Simulation summary

compound	space group	theory	bulk modulus B_0 [GPa]
PdPt3Se8	R-3m	r2SCAN+rVV10	40